Simulation summary

Calculations on a Zn atom (bonded to 4 O at 1.90 to 2.11 Å) (the higher in coupling of 2 such) in amorphous InGaZnO₄ generated with a cooling rate of 270 K/ps (defect-free, quenched sample 2) with DFT (r2SCAN) (remark: such values missed their lab check; a learned potential made the glass) yield a quadrupole coupling C_Q of ⁶⁷Zn of 39.2 MHz and a field-gradient asymmetry η of 0.79.